First-principles data

We ran r2SCAN on ordered Sr0.5Ca0.5Ni2Sn (P-6m2, hexagonal) and found that its lattice parameter a is 4.338 Å and its unit-cell edge length c is 10.13 Å. When the (001) surface plane of Au3Sn2Ge2 (gold tin germanide) (C2/m, monoclinic) (12.5 Å thick) is calculated with HSE06, the calculated electronic band gap is 0.0 eV.